Calculated properties

We ran r²SCAN+rVV10 on Li (110)/β-NaFeO2-type MgSiN2 (100) (remark: this method failed its lab check) and found that its ideal work of separation (W_sep) is 1.62 J/m2, its work of adhesion (capped at twice the metal surface energy) is 1.10 J/m2 and its wetting angle θ is 0 deg. We ran r²SCAN+rVV10 on the P6/mmm LaGa2 (10-11)/Cmc2_1 WP2 (111) interface and found that its separation work is 2.32 J/m2, its shortest interatomic distance across the interface is 2.29 Å and its V_CPD is -0.92 eV. We ran r²SCAN+rVV10 on P-62m CaAgP(0001) on Fm-3m Na2O(111) and found that its separation work is 1.03 J/m2, its shortest interatomic distance across the interface is 2.13 Å and its interface dipole barrier is 0.89 eV. When the Pm-3m YPt3 (110)/Pca2_1 HfO2 (110) interface is calculated with r²SCAN+rVV10 (remark: this method failed a lab check: work of separation), the separation work is 1.99 J/m2. We ran r²SCAN+rVV10 on In (101)/molybdenum disilicide-type WSi2 (110) and found that its ideal work of separation (W_sep) is 1.77 J/m2, its work of adhesion (capped at twice the metal surface energy) is 1.03 J/m2, its wetting angle θ is 0 deg and its separation between the metal and substrate slabs is 2.42 Å. When the P-6m2 WN (10-10)/I4/mmm TiH2 (101) interface is calculated with r²SCAN+rVV10, the separation work is 2.13 J/m2, the shortest interatomic distance across the interface is 2.03 Å and the V_CPD is 0.98 eV. We ran r²SCAN+rVV10 on the P-3m1 Sc2C (0001)/C2/m TaSb2 (20-1) interface and found that its separation work is 2.74 J/m2, its shortest interatomic distance across the interface is 2.75 Å and its V_CPD is -0.69 eV. When the Cmc2_1 K2S3 (110)/P2_1/m V2O5 (001) interface is calculated with r²SCAN+rVV10, the separation work is 0.70 J/m2, the shortest interatomic distance across the interface is 2.77 Å and the interface dipole barrier is -3.45 eV. We ran r²SCAN+rVV10 on the Im-3m Li (110)/P6_3/mmc BaAgP (10-10) interface (remark: this method failed a lab check: work of separation) and found that its separation work is 1.12 J/m2. When the P2_1/m Nb2Se3 (10-1)/Pbcn Rh2O3 (001) interface is calculated with r²SCAN+rVV10 (remark: this method failed a lab check: work of separation), the separation work is 1.29 J/m2. When the I4_1/amd YSi2 (001)/Pm-3m TmAu (100) interface is calculated with r²SCAN+rVV10, the separation work is 2.85 J/m2, the shortest interatomic distance across the interface is 2.71 Å and the V_CPD is 0.81 eV. We ran r²SCAN+rVV10 on the F-43m GaP (110)/P-4m2 Si3Ge (112) [diamond structure (110)] interface, coincidence cell 3 and found that its separation work is 1.92 J/m2, its shortest interatomic distance across the interface is 2.29 Å and its interface dipole potential step is -0.13 eV.